Calculated properties

According to DFT (PBEsol), the (100) surface of LiCl2 (P-1) (d_slab = 14.0 Å) has a computed E_g (direct) of 2.652 eV.

According to HSE06 hybrid DFT, Pb substituting for B in BN (F-43m) (1 in 27) has a computed widest DOS gap near the Fermi level E_F of 3.866 eV, a computed energy of the lowest unoccupied state relative to the highest occupied state of 0.635 eV, a total magnetic moment per cell of 1 μB and a maximum site-projected spin moment of 0.170 μB. In experiments on undoped BN (zincblende, F-43m), the band gap is 6.4 eV (300 K, indirect).